Calculated properties

Formula & Space group & Functional & Direct absorption edge (α = 1 μm⁻¹) [eV] & Computed absorption threshold measured from the band-gap energy [eV] & Direct absorption edge (α = 10 μm⁻¹) [eV] & α$_{direct}$ at λ = 589 nm [per μm] & Theoretical maximum power conversion efficiency of a 0.5 μm thick solar cell from direct absorption [%] \\
\hline
Rb2UF8 & Imm2 & r2SCAN shifted to the HSE06 gap+SOC & 4.10 & 0.01 & 4.54 & 0.00 & 0.0 \\
KPb2NpBr8 & P2/m & r2SCAN+rVV10 shifted to the HSE06 gap & 3.27 & 0.16 & 4.27 & 0.00 & 2.2 \\
CuSeO$_3$ & P2$_1$/c, #14 & r2SCAN shifted to the HSE06 gap & 3.71 & 0.07 & 3.91 & 0.00 & 0.6 \\
C10H24Cl2GeP2 & C2/c & r2SCAN+rVV10 shifted to the HSE06 gap & 4.90 & 0.06 & 4.98 & 0.00 & 0.0 \\
Li$_2$Sc$_2$NpS$_6$ & C2/m, #12 & r2SCAN shifted to the HSE06 gap & 2.98 & 0.18 & 3.60 & 0.00 & 4.6 \\
ZnNiP4O12 & C2/c & r2SCAN+U shifted to the HSE06 gap & 6.17 & 0.03 & 8.56 & 0.00 & 0.0 \\
LiTl(BF$_4$)$_2$ & R$\bar{3}$, #148 & r2SCAN shifted to the HSE06 gap+SOC & 7.02 & 0.21 & 7.02 & 0.00 & 0.0 \\
Cs4Mn3F10 & I4/mmm & r2SCAN+U shifted to the HSE06 gap & 6.58 & 0.97 & 7.62 & 0.00 & 0.0 \\
CH$_8$N$_3$O$_3$P & P2$_1$, #4 & r2SCAN+rVV10 shifted to the HSE06 gap & 7.44 & 0.15 & 7.44 & 0.00 & 0.0 \\
C$_{11}$H$_{11}$NO$_6$ & P$\bar{1}$, #2 & r2SCAN+rVV10 shifted to the HSE06 gap & 3.90 & 0.01 & 4.00 & 0.00 & 0.1 \\
C$_{24}$H$_{18}$N$_4$O$_6$PdS$_2$ & P$\bar{1}$, #2 & r2SCAN+rVV10 shifted to the HSE06 gap & 4.29 & 0.00 & 4.95 & 0.00 & 0.0 \\
C$_{11}$H$_{12}$N$_2$O$_2$ & P$\bar{1}$, #2 & r2SCAN+rVV10 shifted to the HSE06 gap & 4.48 & 0.05 & 4.52 & 0.00 & 0.0 \\